Calculated properties

crystal & space group & theory & shear modulus [GPa] & E-modulus [GPa] & Poisson's ratio ν & volumetric mass density [g/cm^3] & hydrostatic bulk modulus [GPa] & universal elastic anisotropy index \\
\hline
titanium(IV) carbonate & P2$_{1}$/c & r2SCAN & 26.9 & 64.9 & 0.21 & 2.67 & 20.6 & 7.6 \\